Calculated properties

| formula | space group | system | measured | method | remark | conduction band minimum below the vacuum level [eV] |
|---|---|---|---|---|---|---|
| (110) RbNaF2 surface | P4/mmm | 7.9 Å thick film | - | LDA | - | 1.24 |
| (010) Cu2ClBr surface | Pmc2_1 | 13.2 Å thick film | - | GGA-PBE | - | 3.66 |
| InGaSSe | R3m | sheet, 1 layer | - | HSE06@PBE | doubtful | 4.16 |
| zinc thiogallate (ZnGa2S4) | I-42m | (101) surface, 18.6 Å thick film | - | HSE06@PBE | - | 4.06 |
| magnesium oxide (MgO) | - | (001) surface, 10.5 Å thick film | MgO (Fm-3m): electron affinity = 1 eV | HSE03 | - | 1.46 |
| (11-20) Li4AgCuSb2 surface | R3m | 11.5 Å thick film | - | GGA-PBEsol | - | 3.51 |
| Ga3PAsSb | Cm | (010) surface, 6.2 Å film | - | GGA-PBE | - | 4.68 |
| CdI2-type platinum diselenide | - | ultrathin sheet, 2 ML | - | PBE+D3(BJ) | - | 4.60 |